DFT results

Task: estimate the hybrid DFT (HSE06) result for Ag$_{\mathrm{Ga}}$ in α-gallium nitride (charge -1, spin 1/2, about C3v symmetry, nucleus: Ga with 4 N at 1.95 to 1.96 Å, 7.3 Å from the atom with the most spin) (remark: the isotropic part lacks core polarization).
Answer: gallium-69 contact hyperfine constant 9.43 MHz and Ga-69 dipolar hyperfine constant A$_{dip}$ (A∥ = A$_{iso}$ + 2A_dip) 0.87 MHz